Q: What does HSE06 with spin-orbit coupling where it matters, at 300 K give for SrAlSiN3 [P21]?
A: The m*_DOS,e (HSE06) is 1.16 mₑ.

Task: estimate the G0W0 from r2SCAN (with r2SCAN's spin-orbit coupling added) result for gamma-GaSe [R3m].
Answer: minimum vertical band gap from one-shot GW with spin-orbit coupling 2.18 eV and calculated energy difference between the lowest direct and fundamental quasiparticle gaps (G₀W₀ including spin–orbit coupling) 0.00 eV

Task: estimate the r²SCAN result for YGe2 [Cmmm].
Answer: net magnetic moment μ 0.00 μB/atom

Q: What does r2SCAN+rVV10 give for NdSe2 [P21/c] (remark: 4f moments left out)?
A: The net magnetic moment μ is 0.00 μB/atom.